DFT results

crystal & case & theory & remark & result \\
\hline
a-In–Ga–Zn–O with cation ratio In:Ga:Zn = 1:1:2 & O atom (neighbours Ga at 1.89 Å (which has 5 O), Zn at 1.97 Å (4 O), Zn at 2.08 Å (5 O), In at 2.18 Å (5 O)), defect-free quenched configuration #4, spectral broadening 1 eV, measured ZnO peak used as the energy calibration standard & r²SCAN with a full core hole & not checked against measurements; a learned potential made the glass & peak cross-section of the O K-edge absorption (1st of 4 peaks) 0.86 Mb; peak cross-section of the O K-edge absorption (2nd of 4 peaks) 0.81 Mb; peak cross-section of the O K-edge absorption (3rd of 4 peaks) 0.88 Mb; peak cross-section of the O K-edge absorption (4th of 4 peaks) 0.75 Mb \\
amorphous InGaZnO4 & O atom (of a hydroxyl; neighbours Ga at 1.89 Å (which has 4 O), Ga at 1.89 Å (4 O); H at 1.005 Å; 1.0 Å from the defect) at interstitial H (charge +1; as a hydroxyl; nearest metals Ga at 2.4 Å, Zn at 2.6 Å, Ga at 2.6 Å, Ga at 3.1 Å and Zn at 3.1 Å), 1 eV broadening, energy scale calibrated to ZnO's measured peak & r²SCAN with half a core hole & not checked against measurements; a learned potential made the glass & peak cross-section of the O K-edge absorption (1st of 2 peaks) 1.08 Mb; peak cross-section of the O K-edge absorption (2nd of 2 peaks) 1.49 Mb \\